With GGA-PBEsol, we obtain for V3SiC (Pnma, no. 62) a θD^el of 730.7 K.
Calculations on CsNa2F3 (Immm) with GGA-PBEsol yield a θD^el of 275.3 K.
Calculations on Co4Nb3Ge4 (Immm, no. 71) with MACE-MPA-0 (machine-learned potential) yield a θD^el of 445.3 K.
With SevenNet-0 (machine-learned potential), we obtain for In2Fe3Si3 (P-1, no. 2) a θD^el of 304.5 K.
With r²SCAN, we obtain for MnY2MgB (P4/mmm, no. 123) a θD^el of 414.4 K.
Calculations on GaIn3P2Sb2 (R3m, no. 160) with GGA-PBEsol yield a θD^el of 246.0 K.
Calculations on NbCu2 (I4/mmm) with GGA-PBEsol yield a θD^el of 358.6 K.
Calculations on SnCo2Ge (P21/c, no. 14) with r²SCAN yield a θD^el of 368.9 K.
Calculations on Sr2GeAs2 (P21/c, no. 14) with PET-OMAD-S (machine-learned potential) yield a θD^el of 249.7 K.
With r²SCAN, we obtain for WSiGe (P3212, no. 153) a θD^el of 475.2 K.
Calculations on Ga3Co2La3 (C2/m, no. 12) with GGA-PBEsol yield a θD^el of 258.7 K.
Calculations on Pd2Co3Fe2 (C2/m, no. 12) with PET-OMat-S (machine-learned potential) yield a θD^el of 314.9 K.
With GGA-PBEsol, we obtain for PdRb2F3Cl (Amm2, no. 38) a θD^el of 189.3 K.
With GGA-PBEsol, we obtain for Fe2Ca2Ge2N (C2/m, no. 12) a θD^el of 436.4 K.
With SevenNet-0 (machine-learned potential), we obtain for Ba2Cu2SO3 (Fmmm) a θD^el of 338.2 K.
Calculations on KMgSbBr2Cl4 (C2) with HSE yield a θD^el of 148.5 K.
With HSE, we obtain for Ba3CaAu2O4Cl2 (Pm) a θD^el of 194.1 K.
Calculations on CuFrO2 (Cmcm, no. 63) with GGA-PBEsol yield a θD^el of 166.0 K.
Calculations on Pd5S2 (C2/c, no. 15) with GGA-PBEsol yield a θD^el of 248.6 K.
With GGA-PBEsol, we obtain for WVAsP (Pmn21, no. 31) a θD^el of 457.4 K.
With GGA-PBEsol, we obtain for ZnAcPO (P4/nmm, no. 129) a θD^el of 301.9 K.
With GGA-PBEsol, we obtain for ThNa2K2O4 (C2/m, no. 12) a θD^el of 298.2 K.
Calculations on CuCaO2 (Cmmm, no. 65) with GGA-PBEsol yield a θD^el of 559.0 K.
With EAM (force field), we obtain for PdCu3Co12 (P-6m2, no. 187) a θD^el of 379.4 K.
With GGA-PBEsol, we obtain for Sr3LaPd4As4 (C2/m) a θD^el of 265.5 K.
Calculations on Co6PdPt5 (Immm, no. 71) with EAM (force field) yield a θD^el of 297.2 K.
With GGA-PBEsol, we obtain for Ca2AgGa5 (Cmcm) a θD^el of 301.7 K.
Calculations on CaBa3Te4 (Cmmm, no. 65) with PET-MAD-S 1.6 (machine-learned potential) yield a θD^el of 189.1 K.
With MACE-MPA-0+D3(BJ) (machine-learned potential), we obtain for Rb2TlTb3S6 (C2/m) a θD^el of 245.0 K.
With GGA-PBEsol, we obtain for HfScP2 (R-3m, no. 166) a θD^el of 438.3 K.
Calculations on Ni3IrCo2GeSi5 (Pmm2, no. 25) with MACE-MPA-0 (machine-learned potential) yield a θD^el of 372.3 K.
With GGA-PBEsol, we obtain for Cu9ScCa2 (C2/m, no. 12) a θD^el of 340.0 K.